Computed values

Cr3Te (Fm-3m) / WC (remark: doubtful) / density of states within about 0.2 eV of the Fermi level: 1.022 states/eV per atom / mean Fermi velocity: 2.271 10⁵ m/s / largest spin moment on one atom: 1.997 μB